DFT results

Calculations on Pd3Au2In2 (space group R-3m) with r2SCAN meta-GGA yield a 5p orbital population per In atom (occupied states) of 2.1 and an occupied In 5p band center relative to the Fermi level of -3.73 eV.
Calculations on Zr2Ru3Ga2 (space group C2/m, No. 12) with r2SCAN meta-GGA yield a Zr 4d partial density of states at the Fermi level per eV per Zr atom of 0.32, a Ru 4d partial density of states at the Fermi level per eV per Ru atom of 0.69, a Ga 4s partial density of states at the Fermi level per eV per Ga atom of 0.050 and a Ga 4p partial density of states at the Fermi level per eV per Ga atom of 0.33.
With r²SCAN + SOC, we obtain for KHg(SCN)3 (space group P2_1/m, No. 11) a valence-band spin splitting of 0.00 meV, a valence-band spin-splitting coefficient α of 0.00 eV Å, a spin-splitting energy ΔE (CB) of 0.00 meV and a conduction-band spin-splitting constant α of 0.00 eV Å.
With r2SCAN meta-GGA, we obtain for Y3Au2Ga3 (space group Cmcm, No. 63) a 400–700 nm absorption cross section per volume of a sphere in water in the small-particle limit of 20 μm²/μm³ and a 700–1350 nm absorption cross section per volume of a sphere in water in the small-particle limit of 6.0 μm²/μm³.